compound  space group  functional  volumetric elastic modulus [GPa]  elastic shear modulus [GPa]  Young's modulus E [GPa]
Mg5PbBi2  R-3m  r2SCAN  41  19  50